Calculated properties

Crystal; Symmetry; Theory; Calculated least direct gap with spin-orbit coupling [eV]
barium tin telluride (BaSn2Te3); P-3m1; r2SCAN+rVV10; 0.73
sodium cerium tin selenide (Na2CeSn3Se6); C2/m; r2SCAN+rVV10; 0.36
K3Hg2Cl2F5; I4/mmm; r2SCAN; 3.06
strontium osmium nitride (Sr2OsN4); P21/m; r2SCAN; 2.11
calcium actinium bismuth oxide (Ca2AcBiO6); R3; r2SCAN; 2.71
radium mercury tantalum oxide (Ra3HgTa2O9); P-3m1; r2SCAN; 3.77
strontium lead telluride (Sr3PbTe4); P4/mmm; r2SCAN+rVV10; 1.00
cesium silver gold phosphide (Cs4AgAuP2); C2/m; r2SCAN+rVV10; 1.02
K2Rb2Sb2O5; Cm; r2SCAN; 3.48
cubic double perovskite cesium silver antimony iodide; -; r2SCAN+rVV10; 1.51
Na7O2I2Cl; I4/mmm; r2SCAN; 2.88
antimony trichloride (SbCl3); Pnma; r2SCAN+rVV10; 3.87
Rb2SnI6O18; R-3; r2SCAN; 3.81
Na2SbAsTe4; P2/m; r2SCAN+rVV10; 1.00
cesium iridium telluride (CsIrTe2); R3m; r2SCAN+rVV10; 1.12
zirconium iron platinum antimonide (Zr2FePtSb2); I-42d; r2SCAN; 1.34
Cs2AsTe3; P21/c; r2SCAN+rVV10; 1.08
SnLa2O2Se3; Pnma; r2SCAN; 1.34
BiAgSBr2; Cmcm; r2SCAN+rVV10; 0.45
yttrium magnesium telluride (Y2MgTe4); C2/m; r2SCAN+rVV10; 1.08
OsK2O2Cl4; I4/mmm; r2SCAN; 2.02
Li4MgPoO6; C2; r2SCAN; 2.65
ZnSrPoO5; C2/c; r2SCAN; 1.10
SrHgSe2O6; R-3; r2SCAN; 2.80